ωB97X-D3(BJ) gives the transition state of the gas-phase abstraction Cu(P(CH3)3)(acac) + CH3 → Cu(P(CH2)(CH3)2)(acac) + CH4 (doublet path; acac: acetylacetonate) a r(C–H) for the bond being broken of 1.34 Å, a C–H Mayer BO (bond being broken) of 0.50, a length of the developing carbon–hydrogen bond of 1.35 Å and a forming-bond C-H Mayer BO of 0.54.

LC-ωPBE-D3(BJ)/SMD//B3LYP-D4 gives the reaction H<sub>3</sub>PO<sub>4</sub> + Ge(OH)<sub>3</sub>(NHGeF<sub>3</sub>) → P(O)(OH)<sub>2</sub>(OGeF<sub>3</sub>) + Ge(OH)<sub>3</sub>(NH<sub>2</sub>) in aqueous solution (1 M undissociated species in pure water, implicit solvent only) (remark: checked against only a few measurements) a reaction free energy at 25 °C of 22.8 kJ mol⁻¹.

r²SCAN predicts that an O atom (bonded to 2 In and 1 Ga; 2.81 Å from the defect) at an O vacancy (charge +2; the missing O was bonded to 1 In, 1 Ga and 2 Zn; nearest metals Ga at 2.0 Å, Zn at 2.1 Å, Zn at 2.5 Å, In at 2.7 Å and Ga at 3.5 Å) in amorphous indium gallium zinc oxide with an atomic ratio of In:Ga:Zn = 1:3:2 (remark: not checked against measurements; a learned potential made the glass; includes a lasting rearrangement of the glass; without the cell's charged background, about 0.2 eV higher per unit of positive charge; with the core hole its sign may differ) has an initial-state contribution to the O 1s binding energy shift from the average over O atoms in the defect-free film of -0.19 eV and a change in the atom's initial-state O 1s binding energy on introducing the defect of 0.17 eV.

r²SCAN gives vacancy-mediated calcium diffusion in hafnium boride (HfB<sub>2</sub>) (P6/mmm, hexagonal) (on the Hf sublattice, in a pair with one Hf vacancy) a calcium Bader net charge in the minimum-energy state of 1.18 e, a Ca magnetic moment in the lowest-energy configuration of 0 Bohr magnetons, a relaxation volume Ω<sub>rel</sub> of the lowest-energy state of 1.6 Å3, a closest Ca-B contact in the lowest-energy structure of 2.53 Å and a closest Ca-Hf contact in the lowest-energy structure of 3.14 Å.

r2SCAN on r2SCAN+rVV10 geometries predicts that a (100)-cut slab of alpha-PbO<sub>2</sub>-type GeO<sub>2</sub> (Pbcn) with 6 cationic layers and vacuum on both sides (planes indexed using lattice constants 4.3, 5.3, 4.8 Å, after adsorption of 1 H<sub>2</sub>O on each face of the 25 Å² cell) (remark: not checked against measurements) has a 0 K formation energy E<sub>f</sub> relative to bulk rutile (P42/mnm) and H<sub>2</sub>O(g) of 244.7 meV per cation and a bulk energy of the corresponding polymorph with respect to rutile (P42/mnm) of 108.8 meV per cation.

HSE06//r2SCAN+rVV10 gives the restructured bare (0001) surface of β-Si<sub>3</sub>N<sub>4</sub> following adsorption of 5.3 hydrogen atoms per square nanometer (surface area of 1.50 nm² per cell) (remark: a rebuilt layer, which a real surface needn't reach) a change in vacuum level on surface modification, aligned to the potential in the slab interior of -1.01 eV.

rev-vdW-DF2 predicts that CH<sub>3</sub>CHNCH<sub>3</sub>(a) → CH<sub>3</sub>CNCH<sub>3</sub>(a) + H(a) on CoSi<sub>2</sub>(110)-Co/Si has a transition-state C–H bond length for the bond being broken of 1.50 Å, a ν<sub>imag</sub> of the transition state (magnitude, slab frozen) of 671 cm-1, a net atomic Bader charges summed over the adsorbate in the transition state of -1.19 e and a ZPE correction to E<sub>a</sub>,fwd of -0.16 eV.

HSE06 (partly with r2SCAN force constants) + T-matrix and Boltzmann transport gives Ag on In's site in ZnInGaO4 (R3m) (ordered model, neutral, 2 unpaired electrons, 1e20 defects/cm³, averaged over directions) (remark: the same calculation in r2SCAN missed its lab check; leaves out scattering by the defect's spin or reorientation; the change in the bonds probably reaches beyond the atoms calculated; the real, disordered material conducts heat much less well) a κ<sub>lat</sub> at room temperature with boundary scattering (L = 20 nm) of 5.67 W/(m·K), a κ<sub>lat</sub> at room temperature with boundary scattering (L = 100 nm) of 10.1 W/(m·K) and a κ<sub>lat</sub> at room temperature with boundary scattering (L = 1000 nm) of 16.8 W/(m·K).

r2SCAN+rVV10//rev-vdW-DF2 predicts that the surface reaction RuCl₂(CO)₃* → RuCl(CO)₃* + Cl* on the (110) face of CsCl-type RuSi with mixed Ru–Si termination and 16.5 preadsorbed Ru per nm² (periodic surface cell of 0.97 square nanometres) (remark: the same calculation in rev-vdW-DF2 missed its lab check on clean surfaces' barriers; the program warned about an electronic state; an adsorbed state may be short-lived; it may split as it lands; no saddle, as the path falls straight to the products; further bonds break past the saddle; the top lies below the separated reactants or products) has a ΔE<sub>max</sub> of the proposed path vs. adsorbed reactant of -0.10 eV.

GGA-PBEsol predicts that the band of the antisymmetric C-H stretch of CH3 bonded to C (mixed with the C-H stretch of CH2 bonded to C and N; 13 modes per cell) at the reacting site after the step O-H* + Hf(NEt2)4 → O-Hf(NEt2)3* + HNEt2 on α-cristobalite SiO2(101) with 4.9 single silanols per nm² (1.6 nm² cell) (remark: the product may have lower forms) has an avg. bond length (stretching bonds) of 1.103 Å.

r2SCAN ΔSCF gives an O atom (bonded to 1 B at 1.35 Å, 1 Zr at 1.97 Å and 1 Ti at 2.13 Å; bonded to the added B; 1.7 Å into the monoclinic ZrO2(010) from the electrode's outer plane) at interstitial B (1.2 Å outside the electrode's outer plane) in a stack of m-ZrO<sub>2</sub>(010) with TiN(001) top and bottom electrodes and 5.5 additional O atoms per nm² (remark: atoms' shifts narrowly missed their lab check; one small model of the interface; includes a wider rearrangement of the stack; the shift's zero is unsure by a few tenths of an eV) a ΔE<sub>B</sub>(O 1s) with respect to the mean E<sub>B</sub> 3 to 5.5 Å from the metal in monoclinic ZrO<sub>2</sub>(010) without the defect of 1.16 eV.

r2SCAN ΔSCF on r2SCAN+rVV10 geometries predicts that a surface Hf atom (bonded to 6 O, and to F of the adsorbate; 1.8 Å below the adsorbate-free surface's top heavy atom; one of 2 alike) beside intact adsorbed TiF4 on hydroxylated m-HfO<sub>2</sub>(-111) with terminal and bridging OH coverages of 2.3 and 2.3 nm⁻² (adsorption density 0.76 nm⁻²) (remark: its lab check passed, but had no case like this; its calibration, in a metal, may not carry over; less sure for a transition metal in a compound) has a Hf 4f7/2 core-level binding energy (CLBE, from the surface's pre-adsorption vacuum level, aligned to one measured peak) of 21.52 eV.

ωB97X-D3(BJ) gives the gas-phase abstraction Rh(cod)Cp + Br → Rh(cyclo[CH2CH2CHCHCH2CHCHCH])Cp + HBr (cod: 1,5-cyclooctadiene) a d(C-H) for the reacting bond of reactant 1 of 1.10 Å, a Mayer bond order in reactant 1 of the C–H bond involved in the reaction of 0.93, a Hirshfeld charge of Rh in the first reactant of 0.35 e and a Hirshfeld charge of the reaction-site C atom in the first reactant of -0.08 e.

r2SCAN molecular dynamics predicts that a recoiling B atom in BN (F-43m) (bonded to 4 N, 184-atom cell at 0 K, kicked along [0.34 0.92 -1], 49° from pointing at a bonded neighbour, on a line that passes 0.6 Å from the B atom 2.5 Å ahead, one trajectory after a recoil of 74 eV) has a time of maximum potential energy of 31.8 fs, a recoil atom displacement at peak potential energy of 3.12 Å, a minimum B–B distance reached in the cell of 1.03 Å, a minimum B–N pair separation r<sub>min</sub> attained in the simulation box of 0.87 Å and a minimum N–N distance reached in the cell of 1.74 Å.

r2SCAN on HSE06 geometries predicts that Co on Hf's site in HfZrO4 (Pc) (polar orthorhombic phase, Hf and Zr in alternate (001) planes, charge +1, spin 1, about C1 symmetry, nucleus: Zr with 7 O at 2.08 to 2.29 Å, 3.63 Å from the atom with the most spin) (remark: not checked against measurements; a lower, rearranged state exists; the ground state is unsure) has a ⁹¹Zr nuclear quadrupole coupling constant (NQCC) of 30.2 MHz.

PBEsol on r2SCAN geometries gives the recoil ejection of MoF from the surface of initially adsorbate-free Mo(100) slab with F added at an areal density of 7.6 nm⁻² (kick along the outward normal to the group MoF as a whole with ligands that it shared with its neighbours, which has 8 Mo-Mo and 1 F-Mo bonds to the surface and whose Mo lies 1.60 Å below the highest atom, 0.79 nm² cell at 0 K) (remark: the same calculation in r2SCAN missed its lab check on differences between elements' cohesive energies) a frozen-fragment dissociation energy for loss of neutral MoF of 8.39 eV.

r2SCAN+rVV10 gives the reaction GeH4(g) + H* → GeH3* + H2(g) (exchange with a surface group; the molecule's Ge atom gives one of its own H atoms to the leaving group, and takes the surface's) at a surface N atom on H-covered (000-1) surface of GaN (H on 3 of every 4 surface atoms, 1.05 nm² slab cell) (remark: not checked against measurements) an adsorption energy prior to reaction, negative for binding of -0.32 eV, an energy of the separated products relative to the separated reactants of 0.06 eV, a reaction energy ΔE, separated reactants → adsorbed products (before desorption) of 0.04 eV and an E<sub>des</sub> of the gaseous product of 0.02 eV.

r2SCAN+rVV10 on rescaled rev-vdW-DF2 geometries predicts that Nb in place of one Si atom 1.5 Å below the Si-terminated IrSi(011) surface (axes b < a < c) (remark: the same calculation in rev-vdW-DF2 missed its lab check on pure metals; a whole plane shifted sideways, so it may depend on the slab's size; reference state: a whole plane shifted sideways, so it may depend on the slab's size) has a segregation energy relative to the equivalent site 4.5 Å below the surface (negative if this site is favored) of 0.11 eV.

ωB97X-D3(BJ) predicts that gaseous MoCl5(hmds)⁺ (doublet, rearranged, cation of: (bis(trimethylsilyl)amido)pentachloromolybdenum) (remark: the ion is at best metastable) has a Hirshfeld partial charge on molybdenum of 0.69 e, a lowest Hirshfeld (stockholder) charge at any one chlorine centre of -0.10 e, a max. Hirshfeld charge on one Cl atom of 0.13 e, a Hirshfeld spin on Mo of 0.80, a minimum Hirshfeld atomic spin population ρ<sub>s</sub>(Cl) of 0.00 and a maximum Hirshfeld spin population on a single Cl atom of 0.10.

HSE06 on r2SCAN geometries predicts that a Zn atom (bonded to 4 O at 1.84 to 2.07 Å) in amorphous Ga-Zn oxide (Ga:Zn = 2:1) (defect-free, quenched sample 5) (remark: such values missed their lab check; a learned potential made the glass) has a ⁶⁷Zn quadrupolar coupling constant C_Q of -32.1 MHz.

optB86b-vdW gives a vertically stacked bilayer of PtSSe over HfS<sub>2</sub> (PtSSe ordered S-Pt-Se from below) in AbC CbA stacking (stacking sequence read from the bottom up, capital letters denote anions, lattice-matched by strain) (remark: not checked against measurements) an electrostatic potential jump from the vacuum below to the vacuum above of 823.3 mV.

PBE0-D3(BJ) on r2SCAN+rVV10 geometries gives one Xe atom in a-Si:H with 10 at.% H (H<sub>12</sub>Si<sub>108</sub> model) (at one cell's bottleneck, in a ring of 16 Si atoms, centred 1.33 Å from the nearest atom of the undisturbed glass, closest contact Xe to H 2.43 Å) (remark: not checked against measurements; a learned potential made the glass) an activation energy for permeation, from the gas phase to the top of the easiest path through the glass of 2.81 eV and an E<sub>a</sub> for diffusion (highest transition state on the easiest route through the glass vs. the most stable site) of 2.45 eV.

CCSD(T)//ωB97X-D3(BJ) predicts that the gas-phase insertion pathway from SiCl<sub>4</sub> + SiHCl to SiHCl<sub>2</sub>SiCl<sub>3</sub> (remark: the same calculation in ωB97M-V missed its lab check on activation energies) has an activation enthalpy at 298 K relative to the separated reactants on the singlet surface of 25.7 kJ mol⁻¹.

r²SCAN predicts that (100) cleavage through a layer of interstitial N in Cu (Fm-3m, cubic) (N at the cleaved surface after relaxation, N areal density 3.92 nm⁻², i.e. 1 per 4 in-plane primitive cells, uncharged cell, interlayer spacing 1.79 Å at the cut) has a net Bader charge of nitrogen of -1.13 e, a minimum N-Cu distance of 1.886 Å and a z(N) − z(topmost host atom) of 0.43 Å.